Calculated properties

In the lab, SnS (Pnma) shows an ionisation energy of 4.71 eV (single crystal, 300 K, XPS). We ran r2SCAN+rVV10 on the (010) surface of SnS (Ama2) and found that its IP is 4.43 eV.